Simulation summary

- InGaAl2Sb4 in Amm2: r²SCAN lattice constant a 4.437 Å, lattice constant b 8.877 Å, lattice constant c 12.48 Å, density 4.901 g/cm³, mean distance to the nearest neighbour 2.686 Å
- pyrite-type PtN2, +1.6% biaxial strain parallel to (001): GGA-PBEsol volume 9.5 Å³ per atom